Computed values

the aqueous cleavage of the Ta-O bond of TaO(OH)2-OTaO(OH)2 (a cluster model of Ta2O5) by H3PO4, 2 further explicit waters, etchant at 1 mol/L, a path on which the metal first binds the new group | ωB97M-V/C-PCM//B3LYP-D4 (remark: this method missed its lab check; includes the metal's uptake of water; the metal may hold too few waters; forms with a further bridge, which can be much lower, were left out) | Gibbs free energy of association of the separated reactants into the reactant complex at 25 °C -75.0 kJ/mol | ΔG‡(TS1) vs. separated reactants (Ta–O formation, 25 °C) -82.1 kJ/mol | G(first intermediate) − G(separated reactants) at 25 °C (intermediate with the bond intact and a new non-water group on the metal) -131.0 kJ/mol | ΔG_TS2 relative to the free reactants (Ta-O bond forming, T = 25 °C) -134.1 kJ/mol | Gibbs free energy change at 25 °C from the separated reactants to the second intermediate, with the bond intact and a new non-water ligand on the metal center -168.3 kJ/mol | Gibbs energy ΔG of the Ta–O bond-breaking transition state TS3 at 25 °C referenced to infinitely separated reactants -74.5 kJ/mol
oxygen interstitial defect in amorphous In-Ga-Zn oxide of metal composition In:Ga:Zn = 3:1:2, at a site where it rests at charge 0 as a peroxide ion, with O bonded to Zn at 1.93 Å, In at 2.44 Å, and O bonded to In at 2.27 Å, In at 2.31 Å, In at 2.32 Å | DFT-r2SCAN (remark: a learned potential made the glass; not checked against measurements, and a related check on crystals missed; a single hole may be bound too weakly; one site in one model; includes a lasting rearrangement of the glass; a lower form of another sort isn't counted; the holes would rather be in the valence band) | correlation energy U including structural relaxation -0.74 eV
amorphous Ga-Zn oxide (Ga:Zn = 5:1), O atom (bonded to 3 Ga; 2.73 Å from the defect) at an O vacancy holding one H (charge +1; as H on metal; the missing O was bonded to 3 Ga; nearest metals Ga at 1.6 Å, Ga at 1.9 Å, Ga at 3.0 Å, Ga at 3.2 Å and Ga at 3.6 Å) | LAK on r²SCAN geometries (remark: such values missed their lab check; a learned potential made the glass; includes a lasting rearrangement of the glass) | ¹⁷O quadrupolar coupling constant C_Q 5.75 MHz
H-decorated V_O near the interface between the (001) face of monoclinic HfO₂ and amorphous SiO₂, 0.7 Å into the monoclinic HfO2 from interface 1 | HISS (remark: one site in one model; shallow levels aren't counted; the passivant doesn't stay bonded at the defect; includes a wider rearrangement of the stack; its rebonding leaves an atom further out short of a bond; its depth differs with its charge) | lowest-energy charge state with the Fermi level at the valence-band maximum of monoclinic HfO₂ 3 e | equilibrium charge state q for EF at the monoclinic HfO₂ CBM -1 e
ZnO in the zinc blende structure with sodium occupying 8.33% of the cation sites and compensating vacancies at 4.17% of the oxygen sites, stress-free, one quasi-random Zn44Na4O46 cell | HSE06 on r²SCAN+rVV10 geometries (remark: not checked against measurements) | energy relative to the wurtzite phase 27.2 meV per formula unit
gas-phase abstraction Ir(EtCp)(CO)2 + O → Ir(cyclo[C(CH2CH2)CHCHCHCH])(CO)2 + OH | ωB97X-D3(BJ) | ΔS‡(298 K, 1 bar) from separated reactants on the triplet surface -134.9 J/(mol K) | zero-point component of ΔH‡ for the S = 1 pathway vs. separated reactants -15.8 kJ/mol
sinoite (Si₂N₂O), substitutional Al on the Si site paired with an O-on-N antisite (Al_Si–O_N), charge +1, spin 1/2, about C1 symmetry, nucleus: Si with 1 O at 1.61 Å and 3 N at 1.70 to 1.78 Å, 1.78 Å from the atom with the most spin | DFT-HSE06 | Voronoi spin population of the atom -0.004 electrons | l = 0 projected spin population in the atom's PAW sphere -0.003 electrons | net p-electron spin within the atom's projector augmented-wave sphere -0.008 electrons | d contribution to the site's PAW-sphere spin magnetisation 0.002 electrons
the reaction Si3H8* → SiH3SiHSiH3* + H* on Si-terminated Mo3Si(110) precovered with 17.0 O per nm², 1.35 nm² cell | harmonic transition-state theory on rev-vdW-DF2 (remark: this method missed its lab check on clean surfaces' barriers; the surface itself rearranges; the layer rearranges into a lower form than its reference; an adsorbed state may be short-lived; it may split as it lands; the layer has a lower arrangement that the search missed; the saddle has no imaginary mode on a rigid slab; counts from the reactant's rearranged layer; the top may be too high, as its layer is in a higher form than the reactant's; the search may have missed a lower arrangement of the layer; may include a further rebuilding of the surface; may be too fast, as any rise to the separated fragments isn't counted) | log10 of the forward rate constant in s⁻¹ at 200 °C -3.4 | log10 of the forward rate constant in s⁻¹ at 300 °C -0.7 | log10 of the forward rate constant in s⁻¹ at 400 °C 1.2
SiHCl₃(ads) → SiCl₃(ads) + H(ads) on Si-terminated RhSi(011), MnP structure with axes b < a < c, at an Rh precoverage of 20.2 nm⁻², 1.58 nm² cell | harmonic transition-state theory on r²SCAN+rVV10//rev-vdW-DF2 (remark: the same calculation in rev-vdW-DF2 missed its lab check on clean surfaces' barriers; the path may rise further; only an estimate, as no saddle converged; may be too fast, as any rise to the separated fragments isn't counted; further bonds break past the saddle) | log10 of the reactive sticking coefficient at 300 °C 0.0
Cd-doped GaP (F-43m, 7.7×10²⁰ cm⁻³, 3.12% of Ga sites substituted), periodic array of neutral dopants, at the undoped r2SCAN lattice, no spin-orbit coupling | TASK on r²SCAN geometries (remark: not checked against measurements) | VBM position above EF 0.207 eV | energy difference between the conduction band edge and the Fermi level (Ec − EF) 2.502 eV
cubic GaP, substitutional Cd on the Ga site paired with a P vacancy (Cd_Ga–V_P), charge +1, spin 1/2, about Cs symmetry, nucleus: Ga with 4 P at 2.36 to 2.39 Å, 3.68 Å from the atom with the most spin, mean of 2 alike, the higher in isotropic coupling's size of 2 such | DFT-HSE06 (remark: this charge is never the stable one) | Voronoi spin population of the atom 0.007 electrons | l = 0 projected spin population in the atom's PAW sphere 0.002 electrons | net p-electron spin within the atom's projector augmented-wave sphere 0.004 electrons | d contribution to the site's PAW-sphere spin magnetisation 0.001 electrons
ZB GaAs, interstitial P atom (Pᵢ), charge -1 | HSE06 (partly with r²SCAN force constants) + T-matrix (remark: not checked against measurements; the defect's scattering is probably a little low; a charged defect's resonance can depend on the cell's size; from a small supercell, whose images affect the defect strongly) | first (lowest) phonon-scattering resonance frequency, from phase shifts, whether sharp or broad 1.7 THz
CdTe (F-43m) with Cl on 3.12% of the Te sites (4.5×10²⁰ cm⁻³), periodic array of neutral dopants, at the undoped r2SCAN+rVV10 lattice, no spin-orbit coupling | LAK on r²SCAN geometries (remark: not checked against measurements) | calculated Eg (undoped host) 1.410 eV
Al-doped wurtzite CdSe (P6₃mc) with 6.25% of the Cd sites replaced by Al (1.1×10²¹ cm⁻³), periodic array of neutral dopants, at the undoped r2SCAN+rVV10 lattice, no spin-orbit coupling | DFT-r2SCAN (remark: the same calculation in HSE06 missed its lab check) | calculated band gap change of the undoped host at the same electron concentration in a jellium background -0.033 eV | optical band gap widening (undoped host, same electron concentration, jellium background) 1.533 eV | optical effective mass for the same electron doping modelled by a uniform neutralising background instead of dopants 0.469 mₑ | intraband plasma frequency of the pure host at equal electron doping with a homogeneous neutralizing background 1.80 eV
α-cristobalite SiO2(101) with 4.9 single silanols per nm², band of the antisymmetric deformation of CH3 bonded to Si (6 modes per cell) at the reacting site before the step O-SiMe3* + [AlMe2(OiPr)]2 → O-Al2Me3(OiPr)2* + SiMe4 (earlier: SiMe3(NMe2) binds at O-H and loses NMe2 as HNMe2), 1.6 nm² cell | DFT-PBEsol (remark: not checked against measurements; rough, from few k-points) | in-plane infrared intensity Ix + Iy per cell 6.7 km/mol
Si dangling bond back-bonded to three C atoms near the interface of SiO₂ on the polar faces of 4H-SiC (model 3), 0.6 Å into the 4H-SiC from interface 1, the Si face, (0001), of 4H-SiC against SiO2, total charge 0, reaction: Si• + H2O → Si-OH + H | DFT-r2SCAN (remark: one path at one site in one model; the released atom ends up bonded, not free; not checked against measurements) | reaction energy -2.39 eV
Ge(100)-(2×1) with each dimer capped by two Cl, one per atom, plus 18.8 adsorbed O per nm², 1.28 nm² cell | r²SCAN+rVV10 (remark: a rebuilt layer, which a real surface needn't reach; from a provisional projection) | initial mean ICOHP of intact Ge–Ge backbonds, surface Ge later bonded to 2 added O -5.14 eV | avg. ICOHP (Ge–Ge back bonds, intact), after modification, surface Ge bound to 2 added O -5.38 eV
BPSG with an atomic ratio B:P:Si = 3:2:14 (modeled as Si₂₈B₆P₄O₇₅), reaction Si-O + HCl → Si-Cl + H-O of one molecule with one Si-O bond, at one 1.61 Å bond picked for a low transition state, with the attacked Si bonded to 4 O, and the leaving O to 2 Si at an angle of 140° to the bond | PBE0-D3(BJ) on r²SCAN+rVV10 geometries (remark: barely checked against measurements; the glass is a bond-switching model; probably about 0.2 eV too low, to judge by coupled cluster on molecules; the highest of 2 saddles; the attacked bond doesn't fully break) | TS energy (relative to the isolated molecule and bare glass) 1.06 eV | transition-state energy above the molecule's lowest state beside the bond 0.98 eV
gas-phase proton-transfer reaction Pt(CH₃O)(CH₃)(CO)₂ + CH₃OH → Pt(CH₃O)₂(CO)₂ + CH₄ | ωB97X-D3(BJ) | newly formed Pt–O bond distance in product 1 1.95 angstrom | Pt-O Mayer BO (bond formed, product 1) 0.74 | Hirshfeld charge q(Pt) in the first product 0.41 e | H-C bond length in the second product (bond formed by the reaction) 1.10 angstrom | Mayer bond order between the newly bonded H and C atoms in the second product 1.00
a shorted capacitor of polar (Pca21) HfO2 (111) between Ru(0001) electrodes, 6 cation planes thick, hcp Ru strained to fit the film, abrupt single-domain model, polarization counted from cubic fluorite, with 1/2 O removed and 1/2 F added for each outermost cation at its top interface | RPBE on r²SCAN+rVV10 geometries (remark: not checked against measurements) | change in mean electron barrier of both interfaces on polarization reversal (Pup − P_down) 0.04 eV | Eup − E_down per unit area -0.02 J/m2
individual silver atom adsorbed on the (0001) surface of ruthenium under an equibiaxial compressive strain of 3% | DFT-PBEsol (remark: not checked against measurements) | Ed (hopping, easiest direction) 0.066 eV
amorphous GeSe, reaction Ge-Se + H2O → Ge-OH + H-Se of one molecule with one Ge-Se bond, at one 2.43 Å bond picked for a low transition state, with the attacked Ge bonded to 2 Se and 2 Ge, and the leaving Se to 2 Ge at an angle of 94° to the bond | r²SCAN+rVV10 (remark: not checked against measurements; a learned potential made the glass) | energy of the pre-reaction complex relative to the gas-phase molecule and the bare glass -0.25 eV
a rearranged form of bare C54-TiSi2(001), after adsorbing 15.3 N per nm², 1.57 nm² cell | rev-vdW-DF2//r²SCAN+rVV10 (remark: a rebuilt layer, which a real surface needn't reach) | work function 4.59 eV | change in surface work function compared with the surface before modification 0.01 eV
short-circuited bottom SrRuO₃(001) (SrO-terminated) / tetragonal P4mm BaTiO₃(001) / top Pt(001) capacitor, 17 cation planes thick, ending in TiO2, cubic perovskite SrRuO3 and fcc Pt strained to fit the film, abrupt single-domain model, polarized away from the top interface, planes counted from the interface that the polarization points away from | r²SCAN+rVV10 (remark: not checked against measurements) | average cation Bader charge in cation layer 7 2.29 e | average cation Bader charge in cation layer 8 1.56 e | average cation Bader charge in cation layer 9 2.29 e | average cation Bader charge in cation layer 10 1.56 e | average cation Bader charge in cation layer 11 2.29 e | average cation Bader charge in cation layer 12 1.56 e